At the RPBE+D3 level, the AlGaInP3(11-20) surface (space group No. 156) (film thickness 4.0 Å) shows an E_vac − E_CBM of 3.56 eV.

According to PBE, the ordered HgS0.5Se0.5(11-20) surface (space group No. 156) (film thickness 4.3 Å) has an E_vac − E_CBM of 4.16 eV.